We ran GGA-PBEsol on monoclinic C4Nb2Ti3 (C2/m, no. 12) and found that its bulk modulus is 228 GPa.

When tetragonal CrGeO4 (I4_1md, no. 109) is calculated with PBEsol+DMFT, the largest lasting moment of a d shell in the paramagnet is 1.992 μB and the largest instantaneous moment of a d shell is 2.357 μB.

When a neutral Au-on-In antisite (next to 3 Ag, 5 Au and 2 In) in Au3Ag2In3 (C2/m) (24-atom cell, from the pure elements) is calculated with SevenNet-0 (machine-learned potential), the formation energy is -0.01 eV.

We ran HSE on HfZr3VN5 (I4mm) (remark: not the ground state) and found that its computed band gap is 0.00 eV.